[r2SCAN-D4//PBE0-D3(BJ)] gas-phase reaction GeCl3(NEt2) → GeCl2(NEt2) + Cl: bond dissociation enthalpy (BDE) at 298 K = 349.7 kJ/mol
[CCSD(T)//PBE0-D3(BJ)] gas-phase reaction MoCl5(OEt) → MoCl5 + OEt (remark: not checked against measurements): bond dissociation enthalpy (BDE) at 298 K = 200.9 kJ/mol
[ωB97M-V//PBE0-D3(BJ)] gas-phase reaction AlMe2(iPr) → AlMe2 + iPr (remark: not checked against measurements): bond dissociation enthalpy (BDE) at 298 K = 309.2 kJ/mol, ΔrG (298 K, 1 bar) = 259 kJ/mol, ΔrG (500 K, 1 bar) = 224 kJ/mol, ΔrG (700 K, 1 bar) = 189 kJ/mol
[CCSD(T)//PBE0-D3(BJ)] gas-phase reaction ZrH2 → ZrH + H (remark: not checked against measurements; a ground state's spin is unsure; spin-orbit coupling is treated only roughly): bond dissociation enthalpy (BDE) at 298 K = 304.7 kJ/mol
[PBE0-D3(BJ)] gas-phase reaction Ru(allyl)2(cod) → Ru(allyl)(cod) + allyl, cod: 1,5-cyclooctadiene (remark: not checked against measurements): bond dissociation enthalpy (BDE) at 298 K = 229.1 kJ/mol, reaction entropy at 298 K and 1 bar = 231 J/(mol K)
[PBE0-D3(BJ)] gas-phase reaction InH2(NEt2) → InH2 + NEt2 (remark: not checked against measurements): bond dissociation enthalpy (BDE) at 298 K = 247.6 kJ/mol, reaction entropy at 298 K and 1 bar = 167 J/(mol K)
[ωB97M(2)//PBE0-D3(BJ)] gas-phase reaction CuCp → Cu + Cp (remark: not checked against measurements): bond dissociation enthalpy (BDE) at 298 K = 252.2 kJ/mol
[ωB97M-V//PBE0-D3(BJ)] gas-phase reaction ZrEtCl3 → ZrCl3 + Et (remark: not checked against measurements): bond dissociation enthalpy (BDE) at 298 K = 272.7 kJ/mol, ΔrG (298 K, 1 bar) = 222 kJ/mol, ΔrG (500 K, 1 bar) = 186 kJ/mol, ΔrG (700 K, 1 bar) = 151 kJ/mol
[ωB97M-V//PBE0-D3(BJ)] gas-phase reaction Ru(C6H6)(cod) → Ru(cod) + C6H6, cod: 1,5-cyclooctadiene (remark: not checked against measurements; unsure, as CCSD(T) disagrees): bond dissociation enthalpy (BDE) at 298 K = 248.2 kJ/mol, ΔrG (298 K, 1 bar) = 195 kJ/mol, ΔrG (500 K, 1 bar) = 157 kJ/mol, ΔrG (700 K, 1 bar) = 121 kJ/mol
[r2SCAN-D4//PBE0-D3(BJ)] gas-phase reaction SnH2(AsH3) → SnH2 + AsH3 (remark: not checked against measurements): bond dissociation enthalpy (BDE) at 298 K = 60.0 kJ/mol
[ωB97M-V//PBE0-D3(BJ)] gas-phase reaction PbMe4 → PbMe3 + Me: bond dissociation enthalpy (BDE) at 298 K = 240.5 kJ/mol, ΔrG (298 K, 1 bar) = 191 kJ/mol, ΔrG (500 K, 1 bar) = 156 kJ/mol, ΔrG (700 K, 1 bar) = 121 kJ/mol
[r2SCAN-D4//PBE0-D3(BJ)] gas-phase reaction BiEt2 → BiEt + Et (remark: not checked against measurements): bond dissociation enthalpy (BDE) at 298 K = 135.1 kJ/mol
[ωB97M(2)//PBE0-D3(BJ)] gas-phase reaction AlCl2(SMe) → AlCl2 + SMe (remark: not checked against measurements): bond dissociation enthalpy (BDE) at 298 K = 366.9 kJ/mol
[PBE0-D3(BJ)] gas-phase reaction Rh(iPr-amd)3 → Rh(iPr-amd)2 + iPr-amd, iPr-amd: N,N'-diisopropylacetamidinato (remark: not checked against measurements): bond dissociation enthalpy (BDE) at 298 K = 259.2 kJ/mol, reaction entropy at 298 K and 1 bar = 269 J/(mol K)
[r2SCAN-D4//PBE0-D3(BJ)] gas-phase reaction ZrH(NMe2)3 → ZrH(NMe2)2 + NMe2 (remark: not checked against measurements): bond dissociation enthalpy (BDE) at 298 K = 357.0 kJ/mol
[ωB97M(2)//PBE0-D3(BJ)] gas-phase reaction BiMe2(OH) → BiMe2 + OH (remark: not checked against measurements): bond dissociation enthalpy (BDE) at 298 K = 310.6 kJ/mol
[ωB97M-V//PBE0-D3(BJ)] gas-phase reaction AuCl(OH2) → AuCl + H2O (remark: this method missed its lab check): bond dissociation enthalpy (BDE) at 298 K = 107.4 kJ/mol, ΔrG (298 K, 1 bar) = 69 kJ/mol, ΔrG (500 K, 1 bar) = 42 kJ/mol, ΔrG (700 K, 1 bar) = 17 kJ/mol
[ωB97M-V//PBE0-D3(BJ)] gas-phase reaction SH → S + H (remark: not checked against measurements): bond dissociation enthalpy (BDE) at 298 K = 359.1 kJ/mol, ΔrG (298 K, 1 bar) = 333 kJ/mol, ΔrG (500 K, 1 bar) = 315 kJ/mol, ΔrG (700 K, 1 bar) = 296 kJ/mol
[PBE0-D3(BJ)] the gas-phase reaction Ag(hfac)(SMe2) → Ag(hfac) + Me2S, hfac: hexafluoroacetylacetonato (remark: not checked against measurements): bond dissociation enthalpy (BDE) at 298 K = 121.8 kJ/mol, reaction entropy at 298 K and 1 bar = 158 J/(mol K)
[ωB97M-V//PBE0-D3(BJ)] gas-phase reaction GaF2Cl → GaFCl + F (remark: not checked against measurements): bond dissociation enthalpy (BDE) at 298 K = 498.5 kJ/mol, ΔrG (298 K, 1 bar) = 456 kJ/mol, ΔrG (500 K, 1 bar) = 427 kJ/mol, ΔrG (700 K, 1 bar) = 398 kJ/mol
[PBE0-D3(BJ)] the gas-phase reaction Ti(iBu)Cl3 → TiCl3 + iBu: bond dissociation enthalpy (BDE) at 298 K = 202.2 kJ/mol, reaction entropy at 298 K and 1 bar = 190 J/(mol K)
[ωB97M-V//PBE0-D3(BJ)] gas-phase reaction Ca(dmae)2 → Ca(dmae) + dmae, dmae: 2-dimethylaminoethoxo (remark: not checked against measurements): bond dissociation enthalpy (BDE) at 298 K = 463.8 kJ/mol, ΔrG (298 K, 1 bar) = 404 kJ/mol, ΔrG (500 K, 1 bar) = 360 kJ/mol, ΔrG (700 K, 1 bar) = 316 kJ/mol
[ωB97M-V//PBE0-D3(BJ)] gas-phase reaction SnCl4(NHMe2) → SnCl4 + HNMe2 (remark: not checked against measurements): bond dissociation enthalpy (BDE) at 298 K = 81.4 kJ/mol, ΔrG (298 K, 1 bar) = 33 kJ/mol, ΔrG (500 K, 1 bar) = -1 kJ/mol, ΔrG (700 K, 1 bar) = -33 kJ/mol
[PBE0-D3(BJ)] gas-phase reaction Ta(tBu)F4 → TaF4 + tBu: bond dissociation enthalpy (BDE) at 298 K = 235.4 kJ/mol, reaction entropy at 298 K and 1 bar = 191 J/(mol K)
[ωB97M-V//PBE0-D3(BJ)] gas-phase reaction GaCpMe2 → GaCpMe + Me (remark: not checked against measurements): bond dissociation enthalpy (BDE) at 298 K = 306.4 kJ/mol, ΔrG (298 K, 1 bar) = 257 kJ/mol, ΔrG (500 K, 1 bar) = 223 kJ/mol, ΔrG (700 K, 1 bar) = 190 kJ/mol
[ωB97M(2)//PBE0-D3(BJ)] gas-phase reaction ClF3 → ClF2 + F (remark: not checked against measurements): bond dissociation enthalpy (BDE) at 298 K = 190.1 kJ/mol
[CCSD(T)//PBE0-D3(BJ)] gas-phase reaction V(CF3)Cl3 → VCl3 + CF3 (remark: the program warned about an electronic state): bond dissociation enthalpy (BDE) at 298 K = 178.9 kJ/mol
[ωB97M-V//PBE0-D3(BJ)] gas-phase reaction SnCl3(iPr-amd) → SnCl3 + iPr-amd, iPr-amd: N,N'-diisopropylacetamidinato (remark: not checked against measurements): bond dissociation enthalpy (BDE) at 298 K = 328.8 kJ/mol, ΔrG (298 K, 1 bar) = 266 kJ/mol, ΔrG (500 K, 1 bar) = 222 kJ/mol, ΔrG (700 K, 1 bar) = 178 kJ/mol
[ωB97M(2)//PBE0-D3(BJ)] the gas-phase reaction Ta(OH)5 → Ta(OH)4 + OH (remark: not checked against measurements): bond dissociation enthalpy (BDE) at 298 K = 475.1 kJ/mol
[CCSD(T)//PBE0-D3(BJ)] gas-phase reaction Si(iPr)F3 → SiF3 + iPr: bond dissociation enthalpy (BDE) at 298 K = 395.3 kJ/mol
[CCSD(T)//PBE0-D3(BJ)] gas-phase reaction Mo(PF3)3 → Mo(PF3)2 + PF3 (remark: a ground state's spin is unsure): bond dissociation enthalpy (BDE) at 298 K = 264.9 kJ/mol
[PBE0-D3(BJ)] the gas-phase reaction BH2(OMe) → BH(OMe) + H (remark: not checked against measurements): bond dissociation enthalpy (BDE) at 298 K = 418.0 kJ/mol, reaction entropy at 298 K and 1 bar = 119 J/(mol K)